DFT results

near-interfacial V_O center in the SiO₂ (amorphous)/β-Ga₂O₃(2̄01) stack, 1.0 Å into the β-Ga2O3 from interface 1, total charge +2, reaction: H in the O vacancy + H on a nearby anion → the vacancy + H2
functional: r²SCAN
remark: one path at one site in one model; only H's modes are counted; not checked against measurements
ZPE(TS) − ZPE(initial state), H isotope: -0.134 eV
zero-point energy of the transition state minus that of the reactant state, with deuterium: -0.095 eV
change in reverse barrier height due to zero-point energy, H case: -0.007 eV
ZPE(transition state) − ZPE(final state) for deuterium: -0.005 eV
ZPE correction to ΔE_rxn with ordinary hydrogen (protium): -0.127 eV
ΔZPE of reaction for D: -0.090 eV

model 2 of the a-HfO₂/a-SiO₂ interface with a nearby oxygen vacancy, 5.3 Å into the amorphous SiO2 from interface 1, total charge 0, reaction: Si-Si + H2 → Si-H + H-Si
functional: r²SCAN
remark: one path at one site in one model; only H's modes are counted; not checked against measurements
ZPE(TS) − ZPE(initial state), H isotope: 0.036 eV
zero-point energy of the transition state minus that of the reactant state, with deuterium: 0.026 eV
change in reverse barrier height due to zero-point energy, H case: -0.109 eV
ZPE(transition state) − ZPE(final state) for deuterium: -0.077 eV
ZPE correction to ΔE_rxn with ordinary hydrogen (protium): 0.145 eV
ΔZPE of reaction for D: 0.103 eV

threefold-coordinated Ga atom with one dangling bond and three N neighbours, near the interface between HfO₂ and GaN(0001), 0.7 Å into the GaN from interface 1, the Ga face, (0001), of GaN against HfO2, total charge 0, reaction: Ga-H + HF → Ga-F + H2
functional: r²SCAN
remark: one path at one site in one model; only H's modes are counted, with one too many at the saddle; not checked against measurements
ZPE(TS) − ZPE(initial state), H isotope: 0.041 eV
zero-point energy of the transition state minus that of the reactant state, with deuterium: 0.029 eV
change in reverse barrier height due to zero-point energy, H case: 0.069 eV
ZPE(transition state) − ZPE(final state) for deuterium: 0.049 eV
ZPE correction to ΔE_rxn with ordinary hydrogen (protium): -0.028 eV
ΔZPE of reaction for D: -0.020 eV

intact O site in the near-interface region of SiO₂ on Si(110), 1.0 Å into the amorphous SiO2 from interface 2, total charge +1, reaction: H in a bond of the channel → H on the interface's O
functional: r²SCAN
remark: one path at one site in one model; only H's modes are counted; not checked against measurements
ZPE(TS) − ZPE(initial state), H isotope: -0.073 eV
zero-point energy of the transition state minus that of the reactant state, with deuterium: -0.051 eV
change in reverse barrier height due to zero-point energy, H case: -0.157 eV
ZPE(transition state) − ZPE(final state) for deuterium: -0.111 eV
ZPE correction to ΔE_rxn with ordinary hydrogen (protium): 0.084 eV
ΔZPE of reaction for D: 0.059 eV

O vacancy near the interface of amorphous HfO₂ on single-layer MoS₂, 2.1 Å into the amorphous HfO2 from interface 1, total charge 0, reaction: the O vacancy + H2 → 2 H on its cations
functional: r²SCAN+rVV10
remark: one path at one site in one model; the reactants have a lower arrangement; only H's modes are counted, with one too many at the saddle; not checked against measurements
ZPE(TS) − ZPE(initial state), H isotope: -0.137 eV
zero-point energy of the transition state minus that of the reactant state, with deuterium: -0.097 eV
change in reverse barrier height due to zero-point energy, H case: -0.082 eV
ZPE(transition state) − ZPE(final state) for deuterium: -0.058 eV
ZPE correction to ΔE_rxn with ordinary hydrogen (protium): -0.054 eV
ΔZPE of reaction for D: -0.038 eV

SiO₂ on Si₀.₇₅Ge₀.₂₅(110) strained to the silicon lattice, Si dangling bond (backed by three Si, a centre of the Pb family) near the interface, 0.7 Å into the Si0.75Ge0.25 from interface 2, total charge 0, reaction: Si-H + H′2 → Si-H′ + HH′
functional: r²SCAN
remark: one path at one site in one model; only H's modes are counted; the same calculation in HSE06 missed its lab check
ZPE(TS) − ZPE(initial state), H isotope: -0.054 eV
zero-point energy of the transition state minus that of the reactant state, with deuterium: -0.038 eV
change in reverse barrier height due to zero-point energy, H case: -0.057 eV
ZPE(transition state) − ZPE(final state) for deuterium: -0.040 eV
ZPE correction to ΔE_rxn with ordinary hydrogen (protium): 0.003 eV
ΔZPE of reaction for D: 0.002 eV

Ga dangling bond with two As and one O back-bond near the Al₂O₃/cation-terminated In₀.₅Ga₀.₅As(001) interface, 0.5 Å into the In0.5Ga0.5As from interface 2, the lower cation-terminated (001) face of In0.5Ga0.5As against Al2O3, total charge 0, reaction: Ga-H + NH3 → Ga-NH2 + H2
functional: r²SCAN
remark: one path at one site in one model; only H's modes are counted; not checked against measurements
ZPE(TS) − ZPE(initial state), H isotope: -0.119 eV
zero-point energy of the transition state minus that of the reactant state, with deuterium: -0.084 eV
change in reverse barrier height due to zero-point energy, H case: 0.030 eV
ZPE(transition state) − ZPE(final state) for deuterium: 0.021 eV
ZPE correction to ΔE_rxn with ordinary hydrogen (protium): -0.149 eV
ΔZPE of reaction for D: -0.106 eV

an O vacancy near the interface of SiO2 on the polar faces of Al0.25Ga0.75N, 3.0 Å into the amorphous SiO2 from interface 1, the metal face, (0001), of Al0.25Ga0.75N against SiO2, total charge 0, reaction: Si-Si + a free H atom → Si• + H-Si, or a bridge of H
functional: r²SCAN
remark: one path at one site in one model; only H's modes are counted; not checked against measurements
ZPE(TS) − ZPE(initial state), H isotope: 0.017 eV
zero-point energy of the transition state minus that of the reactant state, with deuterium: 0.012 eV
change in reverse barrier height due to zero-point energy, H case: -0.183 eV
ZPE(transition state) − ZPE(final state) for deuterium: -0.129 eV
ZPE correction to ΔE_rxn with ordinary hydrogen (protium): 0.200 eV
ΔZPE of reaction for D: 0.141 eV

Ge dangling bond with two Ge and one Si back-bond near the SiO₂/Si₀.₂₅Ge₀.₇₅(001) interface, the Si₀.₂₅Ge₀.₇₅ relaxed, 0.5 Å into the Si0.25Ge0.75 from interface 2, total charge 0, reaction: Ge-H → bare Ge + H on a nearby anion
functional: r²SCAN
remark: one path at one site in one model; only H's modes are counted; the same calculation in HSE06 missed its lab check
ZPE(TS) − ZPE(initial state), H isotope: -0.079 eV
zero-point energy of the transition state minus that of the reactant state, with deuterium: -0.056 eV
change in reverse barrier height due to zero-point energy, H case: -0.175 eV
ZPE(transition state) − ZPE(final state) for deuterium: -0.124 eV
ZPE correction to ΔE_rxn with ordinary hydrogen (protium): 0.096 eV
ΔZPE of reaction for D: 0.068 eV

V_N near the Al₂SiO₅/GaN(0001) interface, 4.1 Å into the GaN from interface 1, the Ga face, (0001), of GaN against Al2SiO5, total charge +2, reaction: H in the N vacancy → the vacancy + H on a nearby anion
functional: r²SCAN
remark: one path at one site in one model; only H's modes are counted; not checked against measurements
ZPE(TS) − ZPE(initial state), H isotope: 0.000 eV
zero-point energy of the transition state minus that of the reactant state, with deuterium: 0.000 eV
change in reverse barrier height due to zero-point energy, H case: -0.156 eV
ZPE(transition state) − ZPE(final state) for deuterium: -0.110 eV
ZPE correction to ΔE_rxn with ordinary hydrogen (protium): 0.155 eV
ΔZPE of reaction for D: 0.110 eV

V_O near the a-Y₂O₃/a-SiO₂ interface, 0.7 Å into the amorphous Y2O3 from interface 1, total charge 0, reaction: the O vacancy + H2 → 2 H on its cations
functional: r²SCAN
remark: one path at one site in one model; the H2 is bound to the site; the start is hardly a minimum; only H's modes are counted; not checked against measurements
ZPE(TS) − ZPE(initial state), H isotope: -0.050 eV
zero-point energy of the transition state minus that of the reactant state, with deuterium: -0.035 eV
change in reverse barrier height due to zero-point energy, H case: -0.037 eV
ZPE(transition state) − ZPE(final state) for deuterium: -0.026 eV
ZPE correction to ΔE_rxn with ordinary hydrogen (protium): -0.012 eV
ΔZPE of reaction for D: -0.009 eV

an In dangling bond (backed by two As and two O) near the interface of Al2O3 on In-terminated InAs(001), 1.0 Å into the InAs from interface 1, the upper cation-terminated (001) face of InAs against Al2O3, total charge 0, reaction: In• + HF → In-F + H
functional: r²SCAN
remark: one path at one site in one model; the released atom ends up bonded, not free; an end point may not be fully relaxed; may include a change elsewhere in the stack; the path dips below its start; the reactants have a lower arrangement; a carrier stays in the bands, so the reacting atoms have another charge; only H's modes are counted; not checked against measurements
ZPE(TS) − ZPE(initial state), H isotope: -0.140 eV
zero-point energy of the transition state minus that of the reactant state, with deuterium: -0.099 eV
change in reverse barrier height due to zero-point energy, H case: -0.072 eV
ZPE(transition state) − ZPE(final state) for deuterium: -0.051 eV
ZPE correction to ΔE_rxn with ordinary hydrogen (protium): -0.068 eV
ΔZPE of reaction for D: -0.048 eV